Computed values

According to PBE, the tungsten nitride W₄N₃ (I4/mmm) has a formation energy of 0.08 eV/atom.
According to SevenNet-l3i5 (machine-learned potential), AgYSTe (R3m) has a formation energy of -1.07 eV/atom.
According to vdW-DF-cx, V2H (C2/m) (remark: doubtful: it includes the strain energy of another functional's geometry) has a formation energy of -0.20 eV/atom.
At the WC level, the tantalum platinum silicide TaPtSi (F4̄3m) shows a formation energy of -0.32 eV/atom.